Computed values

formula & case & functional & remark & isotropic hyperfine parameter a for In-115 [MHz] & principal ¹¹⁵In hyperfine coupling constant of least magnitude [MHz] & A$_{mid}$(¹¹⁵In) (hyperfine principal value of intermediate magnitude) [MHz] & ¹¹⁵In HFCC (largest-magnitude principal component) [MHz] \\
\hline
underdense amorphous InGaZnO$_4$ of density 4.75 g/cm³ & In atom (neighbours O at 2.07, 2.07, 2.12, 2.20 and 2.26 Å; nearest metal Zn at 2.78 Å; 2.59 Å from the defect) at an O vacancy (charge +1; the missing O was bonded to 2 In, 1 Ga and 1 Zn; nearest metals Ga at 2.1 Å, In at 2.1 Å, Zn at 2.6 Å, In at 2.6 Å and Zn at 3.5 Å) & LAK on r2SCAN geometries & not checked against measurements; a learned potential made the glass; the isotropic part lacks core polarization; this form is never the stable one in HSE06 & 78.0 & 76.0 & 77.0 & 80.0 \\
amorphous mixed oxide of indium, gallium and zinc in the atomic proportions 3:2:1 & In atom (neighbours O at 2.15, 2.18, 2.24, 2.24, 2.24 and 2.27 Å; nearest metal Ga at 3.16 Å; 5.03 Å from the defect) at an O vacancy holding one H (charge 0; as H on metal; the missing O was bonded to 1 In, 2 Ga and 1 Zn; nearest metals In at 1.8 Å, Ga at 2.0 Å, Zn at 2.2 Å, Ga at 2.5 Å and Ga at 3.5 Å) & HSE06 on r2SCAN geometries & not checked against measurements; a learned potential made the glass; it may ionize in a larger cell; this method's Ga and In couplings were 30 to 70% too small in two measured radicals; the isotropic part lacks core polarization; this form is never the stable one in HSE06 & 69.7 & 67.5 & 67.8 & 73.8 \\